DFT results

Au6La5Sr (Cmmm) by r²SCAN -> mean Bader basin volume (Sr) 19.2 Å³, mean Bader basin volume (La) 22.8 Å³, mean Bader basin volume (Au) 31.7 Å³
AlIn4Mg2Sr (R-3m) by r²SCAN -> mean Bader basin volume (Sr) 22.0 Å³, mean Bader basin volume (Mg) 9.7 Å³, mean Bader basin volume (In) 36.5 Å³, mean Bader basin volume (Al) 19.4 Å³
ThGeS (I4/mmm) by r²SCAN -> mean Bader basin volume (Th) 21.0 Å³, mean Bader basin volume (Ge) 22.3 Å³, mean Bader basin volume (S) 24.2 Å³
hexagonal dysprosium manganite (P63cm) by r2SCAN+U -> mean Bader basin volume (Dy) 12.9 Å³, mean Bader basin volume (Mn) 9.3 Å³, mean Bader basin volume (O) 13.3 Å³